r²SCAN gives monoclinic Cd$_3$Li$_2$MgSc$_2$Te$_8$ in C2, no. 5 (remark: doubtful: it includes the strain energy of another functional's geometry) an energy of mixing ΔE$_{mix}$ (reference states: LiCd$_2$ScTe$_4$ and LiMg$_2$ScTe$_4$, both in space group I-42m) of 0.223 meV/atom. r²SCAN gives monoclinic CdLi$_2$Mg$_3$Sc$_2$Te$_8$ in C2, no. 5 (remark: doubtful: it includes the strain energy of another functional's geometry) an energy of mixing ΔE$_{mix}$ (reference states: LiCd$_2$ScTe$_4$ and LiMg$_2$ScTe$_4$, both in space group I-42m) of 0.167 meV/atom.